Simulation summary

Formula & Space group & Case & Functional & Remark & net magnetic moment μ [μB per atom] \\
\hline
TiCl3 & - & sheet, +4% uniaxial strain along a shortest lattice vector, other dimensions held & r2SCAN & - & 0.25 \\
EuAgTeF & P4/nmm & under uniaxial strain of -1.5% in the [110] direction & PBEsol & - & 1.75 \\
MnFe$_{2}$MgN & P4/mmm & biaxially strained by +2% in the (001) plane & r2SCAN & doubtful: it relaxed to a cell whose proportions differ from the given one's by over 8% & 1.64 \\
Mn$_{5}$Ga & Cmmm & biaxially strained by +0.5% in the (001) plane & r2SCAN & doubtful & 0.40 \\
CdLa2MnO6 & R3 & R3 order with 71% unlike pairs & HISS & - & 0.30 \\
Mo$_{2}$Br$_{7}$Cl & Cm & - & HSE06 & - & 0.20 \\
Y$_{2}$CoPt$_{3}$Si$_{4}$ & P$\bar{4}$m2 & - & r2SCAN & - & 0.10 \\
Fe$_{5}$Te$_{4}$ & I4/m & - & HSE06 & - & 1.56 \\
Mn$_{2}$ZnGa & P4/mmm & - & MS-B86bl & - & 1.39 \\
GdPdSn & P$\bar{6}$2m & using the GdPdAl cell parameters & HISS & - & 2.42 \\
Mn$_{4}$RhPt & F$\bar{4}$3m & - & TM & not the ground state & 0.89 \\
Co3Pt4Cu5 & P3m1 & -0.75% uniaxial strain along [11-20] & PBEsol & - & 0.47 \\
silver chromium thiophosphate & P2/c & under uniaxial strain of -2.4% in the [001] direction & HSE12s & not the ground state & 0.30 \\
Au$_{6}$Mn$_{5}$ & Immm & at 16 gigapascals & r2SCAN & - & 0.38 \\
Sr$_{3}$NiN$_{2}$O & P4/mmm & ε$_{biax}$ = +1.5% in the (001) plane, all other strains zero & r2SCAN & - & 0.00 \\
LaFe$_{2}$Ga & P6$_{3}$/mmc & ferromagnetic (11$\bar{2}$0) planes stacked antiferromagnetically & r2SCAN & - & 0.00 \\
NpSO5 & - & sheet & N12 & - & 0.14 \\
Nb$_{2}$MnFeIr$_{2}$Al$_{2}$ & P$\bar{4}$m2 & biaxially strained by -0.75% in the (001) plane & PBEsol+SOC & - & 0.11 \\
U$_{2}$PN$_{2}$ & I4/mmm & - & LDA & - & 0.09 \\
Fe2Cu4InGa & P4/mmm & - & MGGAC & - & 0.71 \\
NbCo6Cu5 & Cmmm & on the lattice of NbCo6Al5 & PBEsol & - & 0.46 \\
La$_{3}$CoO & Pm$\bar{3}$m & - & HSE06 & - & 0.40 \\
AgCo$_{4}$Ni$_{3}$ & P3m1 & - & HSEsol & doubtful: the run may have ended in a false, metastable or unconverged electronic or spin state & 1.32 \\
CoNiPd$_{2}$ & P$\bar{6}$m2 & - & AM05 & - & 0.81 \\